Computed values

Task: estimate the DFT (PBE) result for OSeZn<sub>2</sub> in Cmmm, orthorhombic.
Answer: m<sub>e</sub>* 0.10 m0

Q: What does DFT (PBEsol) give for the (111) face of bcc In (6.6-Å-thick slab) (remark: doubtful)?
A: The near-Fermi-level density of states (DOS, window half-width ≈ 0.2 eV) is 0.557 states/eV per atom.